tetragonal NbAlO<sub>4</sub> (P-4m2), under 6 GPa by DFT (PBEsol) → volume 9 Å3/atom
cubic Ru<sub>4</sub>LaAs<sub>12</sub> (Im-3), at the lattice parameters of LaRu<sub>4</sub>P<sub>12</sub> by DFT (PBEsol) → mean nearest-neighbor separation 2.359 Å, avg. NN distance at the As site (4 neighbors) 2.355 Å
cubic WO<sub>3</sub>, -0.5% (001) biaxial strain by DFT (PBEsol) (remark: doubtful) → lowest zone-center optical phonon frequency (negative if imaginary) -306.1 1/cm
tetragonal Al<sub>2</sub>BiLaO<sub>6</sub> (P4<sub>2</sub>/mcm) by r2SCAN meta-GGA → hole eff. mass (directional harmonic avg.) 1.061 m_e, ΔE relative to the I-42m configuration 3.092 meV/atom